We ran HSE06 on the (110) surface of Co2PtPd [P4/mmm] (3.7 Å film) (remark: doubtful: the cells may be in different spin or electronic states, so their differences needn't come from the stated change) and found that its work function is 4.8 eV.

When the (11-20) surface of BaPd2Ge [P63/mmc] (4.4 Å film) is calculated with r2SCAN (remark: doubtful), the work function is 3.3 eV.

We ran optB88-vdW on an intermetallic Y2MnGa3(10-10) slab [P63/mmc] (t_film = 14.3 Å) and found that its work function is 2.8 eV.

We ran HSE12 on an intermetallic Co2Pd3Ni4(001) slab [C2/m] (t_film = 11.0 Å) and found that its work function is 4.3 eV.

We ran r²SCAN+rVV10 on the (001) facet of scandium iridium oxide (ScIrO4) [P21/c] (t_film = 10.5 Å) and found that its work function is 5.7 eV.

We ran EV93 on the (100) facet of palladium gallium telluride (Pd8GaTe2) [P-1] (t_film = 8.1 Å) (remark: doubtful: the cells may differ in a second way, such as a distortion that only some of them made, so their differences needn't come from the stated change) and found that its work function is 4.1 eV.

We ran PBEsol on the (100) facet of barium indium germanide (Ba3In2Ge2) [Immm] (t_film = 8.9 Å) and found that its work function is 3.0 eV.

When the (110) surface of TaV2Fe3 [P4/mmm] (9.9 Å film) is calculated with PBEsol, the work function is 4.7 eV.

When a substitutional phosphorus impurity at the tellurium site (site 2 of 3) in a sheet of Hf2TaS3Te3 (1 of 9 replaced) is calculated with r²SCAN-L, the work function is 4.8 eV.

We ran r2SCAN on an intermetallic YScAgZn(110) slab [F-43m] (t_film = 4.9 Å) and found that its work function is 3.4 eV.

When a (10-10) film of TiTaAl (about 8 Å thick, with Ga for the outermost Al) is calculated with HSE06, the work function is 4.0 eV.

We ran HSE06 on the (110) facet of NbN (niobium mononitride) [I41md] (t_film = 4.1 Å) (remark: doubtful) and found that its work function is 2.6 eV. Experimentally, NbN (phase not stated) has a work function of 3.92 eV.

When an intermetallic MgAu4CuAl2(10-10) slab [R-3m] (t_film = 5.1 Å) is calculated with PBEsol (remark: doubtful: the cells may differ in a second way, such as a distortion that only some of them made, so their differences needn't come from the stated change), the work function is 4.5 eV.

We ran r2SCAN on an intermetallic Au2SnBi(100) slab [Pmmn] (t_film = 8.8 Å) and found that its work function is 4.4 eV.

We ran r2SCAN on a substitutional vanadium impurity at the zirconium site in a sheet of ordered Hf0.6Zr0.4Se2 (1 of 4 replaced) and found that its work function is 5.9 eV.

We ran r²SCAN+rVV10 on an ordered Hf0.5Ti0.5Ni(100) slab [P21/m] (t_film = 9.5 Å) and found that its work function is 4.1 eV.

We ran r2SCAN on an intermetallic Ir3Co(11-20) slab [P-6m2] (t_film = 5.4 Å) (remark: doubtful) and found that its work function is 5.0 eV.

We ran LDA on an intermetallic CoPt2Ni(100) slab [I4/mmm] (t_film = 9.4 Å) and found that its work function is 5.6 eV.

We ran rVV10 on a two-dimensional (2D) nanosheet of ordered Hf0.5Ti0.5SeTe [Cm] (thickness of 3 layers) and found that its work function is 5.1 eV.

We ran HSE06 on an intermetallic Co6Ga5Al(010) slab [Cmmm] (t_film = 12.0 Å) and found that its work function is 4.8 eV.

When an intermetallic Mg4Au5Al(110) slab [P4/mmm] (t_film = 9.2 Å) is calculated with r2SCAN, the work function is 4.2 eV.

We ran HSE06 on an intermetallic Mg2PtAl(0001) slab [P63/mmc] (t_film = 12.9 Å) (remark: doubtful) and found that its work function is 3.0 eV.

When an intermetallic BaCa3Pd(10-10) slab [P63/mmc] (t_film = 14.1 Å) is calculated with vdW-DF2, the work function is 2.8 eV.

We ran PBEsol on the (10-10) facet of indium bismuth oxide (InBiO2) [R-3m] (t_film = 8.7 Å) and found that its work function is 3.8 eV.